{"compound": "AlAuNb", "space_group": "I4mm", "method": "WC", "remark": "doubtful: it includes the strain energy of another functional's geometry", "formation energy from the elements [eV atom⁻¹]": -0.32}
{"compound": "Ge3Pt4SiTa4", "space_group": "Cm", "method": "MACE-MPA-0 (machine-learned potential)", "formation energy from the elements [eV atom⁻¹]": -0.41}
{"compound": "BrH4Sb", "space_group": "P4/nmm", "method": "vdW-DF3-opt2", "formation energy from the elements [eV atom⁻¹]": 0.04}
{"compound": "BCV3", "space_group": "Cmcm", "method": "DFT-LDA", "remark": "doubtful: it includes the strain energy of another functional's geometry", "formation energy from the elements [eV atom⁻¹]": -0.63}
{"compound": "BrK3O", "space_group": "P4/mbm", "method": "r2SCAN+D3(BJ)-ATM", "formation energy from the elements [eV atom⁻¹]": -1.59}
{"compound": "GaSc2Te", "space_group": "Cmcm", "method": "DFT (PBEsol)", "formation energy from the elements [eV atom⁻¹]": -0.95}
{"compound": "AgCsO", "space_group": "I4/mmm", "method": "HSE06 hybrid DFT", "formation energy from the elements [eV atom⁻¹]": -0.73}
{"compound": "BiGa2P", "space_group": "I-42d", "method": "SCAN", "remark": "doubtful: it includes the strain energy of another functional's geometry", "formation energy from the elements [eV atom⁻¹]": -0.17}
{"compound": "LaCuIn2", "space_group": "Cmcm", "method": "HSE06 hybrid DFT", "remark": "doubtful: it includes the strain energy of another functional's geometry", "formation energy from the elements [eV atom⁻¹]": -0.46}
{"compound": "Fe2Ni3Pd2Pt3", "space_group": "P1", "method": "PET-OMat-S (machine-learned potential)", "formation energy from the elements [eV atom⁻¹]": -0.12}
{"compound": "FNiO2", "space_group": "C2221", "method": "HSE06 hybrid DFT", "remark": "doubtful: it includes the strain energy of another functional's geometry", "formation energy from the elements [eV atom⁻¹]": -0.63}
{"compound": "Ba8Au2P2TeSeS2", "space_group": "Pm", "method": "HSE06 hybrid DFT", "formation energy from the elements [eV atom⁻¹]": -1.55}
{"compound": "Ga4ScTi2", "space_group": "I4/mmm", "method": "r2SCAN+SOC", "remark": "doubtful: it includes the strain energy of another functional's geometry", "formation energy from the elements [eV atom⁻¹]": -0.58}
{"compound": "Cd2IP3", "space_group": "C2/c", "method": "PET-OMat-S+D3(BJ) (machine-learned potential)", "formation energy from the elements [eV atom⁻¹]": -0.30}
{"compound": "BiCs2LaSe4", "space_group": "P2/m", "method": "DFT (PBEsol)", "formation energy from the elements [eV atom⁻¹]": -1.28}
{"compound": "Cu2GaZr", "space_group": "P63/mmc", "method": "DFT (PBEsol)", "formation energy from the elements [eV atom⁻¹]": -0.37}
{"compound": "Al2Ga3N2PSb2", "space_group": "Cm", "method": "DFT-LDA", "remark": "doubtful: it includes the strain energy of another functional's geometry", "formation energy from the elements [eV atom⁻¹]": -0.35}
{"compound": "AuGa2", "space_group": "Fm-3m", "method": "r2SCAN+rVV10", "remark": "doubtful: it includes the strain energy of another functional's geometry", "formation energy from the elements [eV atom⁻¹]": -0.22}
{"compound": "CoGe2Hf", "space_group": "P4/nmm", "method": "r2SCAN+rVV10", "formation energy from the elements [eV atom⁻¹]": -0.47}
{"compound": "Hf2N2SnTiZn2", "space_group": "Amm2", "method": "HSE06 hybrid DFT", "formation energy from the elements [eV atom⁻¹]": -0.40}
{"compound": "B4Fe2Mn3W", "space_group": "Amm2", "method": "SevenNet-l3i5 (machine-learned potential)", "formation energy from the elements [eV atom⁻¹]": -0.38}
{"compound": "Al4AsGaP4", "space_group": "Cm", "method": "HSE06 hybrid DFT", "formation energy from the elements [eV atom⁻¹]": -0.67}
{"compound": "LaS6Y3", "space_group": "P21/m", "method": "r2SCAN meta-GGA", "formation energy from the elements [eV atom⁻¹]": -2.48}
{"compound": "Mg2Sb3As", "space_group": "Cm", "method": "r2SCAN meta-GGA", "formation energy from the elements [eV atom⁻¹]": -0.23}
{"compound": "Bi2O8SiSr", "space_group": "P-3", "method": "HSE06 hybrid DFT", "formation energy from the elements [eV atom⁻¹]": -1.44}
{"compound": "Al8Ni3PtRu4", "space_group": "I4/mmm", "method": "r2SCAN-L", "remark": "doubtful: it includes the strain energy of another functional's geometry", "formation energy from the elements [eV atom⁻¹]": -0.79}
{"compound": "L12 Al3Dy", "method": "r2SCAN meta-GGA", "formation energy from the elements [eV atom⁻¹]": -0.42}
{"compound": "Bi2Sr3", "space_group": "R-3", "method": "r2SCAN+D3(BJ)-ATM", "remark": "doubtful: it includes the strain energy of another functional's geometry", "formation energy from the elements [eV atom⁻¹]": -1.13}
{"compound": "Ca2SnSe4", "space_group": "Pbam", "method": "r2SCAN meta-GGA", "formation energy from the elements [eV atom⁻¹]": -1.46}
{"compound": "Al2Ga2MgO8Zn", "space_group": "Imm2", "method": "BLYP", "remark": "doubtful: it includes the strain energy of another functional's geometry", "formation energy from the elements [eV atom⁻¹]": -2.42}
{"compound": "O6Ta2V", "space_group": "P-31m", "method": "DFT (PBEsol)", "formation energy from the elements [eV atom⁻¹]": -2.60}
{"compound": "CeO4Sr2", "space_group": "Pbam", "method": "r2SCAN meta-GGA", "formation energy from the elements [eV atom⁻¹]": -3.34}